DFT results

| Formula | Space group | Case | Functional | Remark | Result |
|---|---|---|---|---|---|
| (0001)-oriented MgCoO3 surface | R-3, No. 148 | 9.0 Å thin film | HSE03 | - | EA 6.87 eV |
| (110)-oriented MgPd2Ga surface | Fm-3m, No. 225 | 4.4 Å thin film | DFT (LDA) | - | density of states within about 0.2 eV of the Fermi energy 0.488 states/eV per atom |
| (101)-oriented YMnGe surface | P4/nmm, No. 129 | 10.3 Å thin film | PBEsol+DMFT | - | computed bandgap energy 0.00 eV |
| ZrCo2Ni4 | I4/mmm, No. 139 | - | DFT-PBEsol | without LO-TO splitting | highest-frequency Γ mode without LO–TO splitting 344 1/cm |
| Mg3Zn2In | P4/mmm | - | DFT (r2SCAN) | - | cell length a 3.253 angstrom; c-axis length 10.88 angstrom; ρ_calc 4.593 g/cm³; mean nearest-neighbour (NN) spacing 2.878 angstrom; smallest interatomic separation 2.811 angstrom |
| Ba4Sr5Ir | I4/mmm, No. 139 | neutral Ba vacancy defect (VBa), pure-element reservoirs, 30-atom supercell | DFT-PBEsol | - | E_f 0.99 eV |
| (001)-oriented thenardite-type Cd2SiO4 surface | - | 5.9 Å thin film | MACE-MPA-0 (machine-learned potential) | - | E_surf 0.72 J m⁻² |
| MgZrPd2 | P4/mmm | - | DFT-PBEsol | - | elastic stiffness c44 47.25 GPa |
| (11-20)-oriented RuRh2 surface | P-3m1, No. 164 | 6.7 Å thin film | PET-MAD-S 1.6 (machine-learned potential) | - | E_surf 2.76 J m⁻² |
| (100)-oriented ordered HgSe0.5Te0.5 surface | Pmn21, No. 31 | 4.5 Å thin film | LAK | doubtful: it includes the strain energy of another functional's geometry | E_surf 0.12 J m⁻² |
| MnIr2Ga4 | C2/m | - | hybrid DFT (HSE06) | - | net spin moment 0.51 μ_B/atom |
| (110)-oriented Cd2Mn3O8 surface | C2/m, No. 12 | 15.1 Å thin film | HISS | not the ground state | ionisation energy 7.67 eV |